the intermediate in the aqueous cleavage of the Ga-P bond of Ga(OH)2(H2O)-PH2 (a cluster model of GaP) by acid hydrolysis with H3O⁺, 1 further explicit water, etchant at 1 mol/L, hydrolysis; at this point: with the bond whole and no new group other than water on the metal
functional: ωB97M-V/SMD//B3LYP-D4
Wiberg bond index (WBI) for the Ga-P bond to the departing group: 0.67
IAO charge on the central Ga atom: 1.27 e
leaving-phosphorus IAO charge: 0.31 e